- amorphous InGaZnO4 (cooled at 270 K/ps), O atom (bonded to 1 In and 2 Ga; 3.44 Å from the defect) at an O vacancy holding two H (charge +2; as one H on metal and a hydroxyl; the missing O was bonded to 2 In and 2 Zn; nearest metals Zn at 1.7 Å, Zn at 1.9 Å, In at 2.9 Å, In at 3.4 Å and Ga at 3.5 Å): r²SCAN (remark: such values missed their lab check; a learned potential made the glass; includes a lasting rearrangement of the glass) oxygen-17 quadrupolar coupling C_Q 4.40 MHz, EFG asymmetry parameter η 0.22